| Crystal | Space group | Theory | Remark | Energy of formation [eV per atom] |
|---|---|---|---|---|
| ordered GaP0.25As0.375Sb0.375 | P3m1 | LDA | - | -0.2 |
| ScB7P8 | P-6m2 | PBE+D3(BJ) | - | 0.3 |
| ordered Cs3OI0.5Cl0.5 | P-6m2 | r2SCAN | - | -1.5 |
| In5Al2NAs6 | Imm2 | PBEsol | - | -0.2 |
| ScInAlN3 | Cm | RPBE | doubtful: it includes the strain energy of another functional's geometry | -0.8 |
| Pt3Pd2Ge2Si3 | Cmmm | TPSS | doubtful: it includes the strain energy of another functional's geometry | -0.3 |
| In4Se3S | P3m1 | rSCAN | doubtful: it includes the strain energy of another functional's geometry | -0.7 |
| ordered GaP0.75As0.25 | I-42m | PBEsol | - | -0.4 |
| Fe5Co3Ni2 | Cmmm | revPBE | doubtful: it includes the strain energy of another functional's geometry | 0.0 |
| Al2NP | P3m1 | LDA | - | -0.9 |
| Sc2YN3 | P-3m1 | PW91 | - | -2.1 |
| BiSbSe3 | Cm | PET-MAD-S 1.6+D3(BJ) (machine-learned potential) | - | -0.4 |
| Rb2LiBiCl6 | P4/mmm | PBEsol+D3(BJ) | - | -1.8 |
| Pt3In3Ga2 | Pmm2 | PBEsol | - | -0.3 |
| MnCoPt2 | Pmmm | PBEsol | - | -0.2 |
| Ga5AlN5As | Cm | LDA | doubtful: it includes the strain energy of another functional's geometry | -0.6 |
| NiAg3 | Pnnm | PBE | - | 0.2 |
| VNbCP | R3m | LDA | - | -0.7 |
| ordered W0.75Mo0.25Se2 | Pm | LDA | doubtful: it includes the strain energy of another functional's geometry | -0.5 |
| ordered In0.5GaAl0.5O3 | Cm | PBEsol | - | -2.1 |
| ordered CsCuCl1.5I1.5 | Cm | LAK | doubtful: it includes the strain energy of another functional's geometry | -1.2 |
| ordered HgTe0.25Se0.25S0.5 | Cm | r2SCAN | doubtful | -0.2 |
| Ca2OI2 | Cmmm | PBEsol | - | -2.0 |
| MAX-phase Mo2GaC | - | rVV10 | - | -0.1 |
| HfTi2C3 | P-3m1 | PBE | - | -0.9 |
| MgSnCS | R3m | PET-MAD-S 1.6 (machine-learned potential) | - | 0.3 |
| PbSn4S5 | I4/mmm | optB86b-vdW | - | -0.6 |
| ScAl3O6 | R3 | LDA | doubtful: it includes the strain energy of another functional's geometry | -3.6 |
| ordered Fe2In0.5Al0.5B2 | Cmmm | PET-OMat-S (machine-learned potential) | not the ground state | -0.2 |
| BaSrHf2O6 | Amm2 | PBEsol | doubtful: it includes the strain energy of another functional's geometry | -3.4 |
| NbW2MoSe8 | Pmm2 | rev-vdW-DF2 | - | -0.7 |
| Ag2InSn | Cmmm | r2SCAN | - | 0.1 |